r2SCAN meta-GGA predicts that the interstitial-substitutional C-Cl pair (Cl on the Cu site) in Cu (Fm-3m) (108-site supercell, 3.38 Å apart, sharing no host neighbours, C beside 6 Cu) (remark: not checked against measurements) has an E$_b$ (positive if bound) of 0.230 eV.

PBEsol on rescaled r2SCAN geometries gives interstitial H paired with Cu substituting for Al in Al (Fm-3m) (108-site supercell, 3.27 Å apart, sharing 2 host neighbours, H beside 4 Al) (remark: not checked against measurements; takes r2SCAN's k-mesh correction, which is too large for this functional) an E$_b$ (positive if bound) of 0.013 eV.